formula	space group	case	method	remark	result
NiLaO3	R-3c, no. 167	Ca at the La position, 1 in 8	HSE06	-	DOS spin polarization near E_F 100 %; M_tot per cell 7 Bohr magnetons; largest on-site spin moment 1.161 Bohr magnetons
Ba3Fe2O8	R-3m	-	r2SCAN	-	DOS spin polarization near E_F 99.37 %; largest on-site spin moment 2.380 Bohr magnetons
GaFe2Ti(110)	Fm-3m, no. 225	4.1 Å film	LDA	doubtful	DOS spin polarization near E_F -54.88 %
NiPdCo2	P3m1, no. 156	Cu at the Pd position (next to 3 Co and 9 Pd), 12.5% Cu	OFR2	-	DOS spin polarization near E_F -62.74 %; M_tot per cell 35.23 Bohr magnetons; largest on-site spin moment 1.899 Bohr magnetons
OsNaOCl4	C2/m, no. 12	-	r2SCAN+D3(BJ)	doubtful	DOS spin polarization near E_F -64.74 %; largest on-site spin moment 0.667 Bohr magnetons
UNi4Sn	F-43m	-	PBEsol	-	DOS spin polarization near E_F 44.46 %; largest on-site spin moment 1.018 Bohr magnetons
D019 InNi3	-	Na at the In position, 1 in 6	HSE03	doubtful: the average over energy may be far from the value at the Fermi level itself, and can even change the other way	DOS spin polarization near E_F -31.72 %
Pd6VTa	P4/mmm, no. 123	Hf at the Ta position, 1 in 4	r2SCAN	doubtful: the average over energy may be far from the value at the Fermi level itself, and can even change the other way	DOS spin polarization near E_F 68.31 %
nickel(II) aluminate (NiAl2O4)	Fd-3m, no. 227	Co at the Ni position, 12.5% Co	GAM	-	DOS spin polarization near E_F -100 %; M_tot per cell 17 Bohr magnetons; largest on-site spin moment 2.601 Bohr magnetons
AlPd3Ni4	Fmmm, no. 69	-	HSE06	-	DOS spin polarization near E_F -31.40 %; largest on-site spin moment 0.832 Bohr magnetons
Cu8Cr(001)	I4/mmm, no. 139	5.4 Å film	HSEsol	-	DOS spin polarization near E_F 11.61 %; largest on-site spin moment 4.087 Bohr magnetons
Heusler MnCo2Si	Fm-3m	-	HISS	doubtful: the average over energy may be far from the value at the Fermi level itself, and can even change the other way	DOS spin polarization near E_F -5.32 %
MnTi2Te6	-	As at the Te position (next to 2 Mn and 1 Ti) in a sheet, 1 in 18	HSE06	doubtful	DOS spin polarization near E_F 38.83 %; M_tot per cell 9.777 Bohr magnetons
SnFe2ScO6	R3, no. 146	Sb at the Sn position, 1 in 4	r2SCAN	-	DOS spin polarization near E_F -7.32 %; largest on-site spin moment 3.890 Bohr magnetons
Mg3Sc4Rh	P4/mmm	-	HSE06	doubtful	DOS spin polarization near E_F 1.31 %
L21 InCu2Mn(110)	-	8.6 Å film	SCAN+rVV10	doubtful	DOS spin polarization near E_F -28.52 %